Computed values

With SevenNet-l3i5 (machine-learned potential), we obtain for Al on the Sn site in ordered Si0.5Sn0.5 (Pmna) (1 of 16 replaced) an energy of substitution of -0.01 eV.